DFT results

Within r2SCAN meta-GGA, the 193Ir Mössbauer spectrum of Ca2Ir3InGa4 in P-4m2 is found to have a mean isomer shift δ with respect to metallic iridium of 0.70 mm/s.
Within r2SCAN meta-GGA, Ti3W in P21/m is found to have an atomic volume of 16.8 Å³/atom.